{"compound": "VMo2TaS8", "space_group": "Pmm2, orthorhombic", "system": "Cr_Mo (site 2 of 2), substituted fraction x = 1/4", "method": "HISS", "net spin moment of the cell [μB]": 3.903, "largest spin moment on one atom [μB]": 2.712}
{"compound": "Ca3Cu2", "space_group": "P4/mbm, tetragonal", "system": "Pt_Cu, substituted fraction x = 1/12", "method": "DFT-PBEsol", "density of states within about 0.4 eV of the Fermi level [states/eV per atom]": 0.652}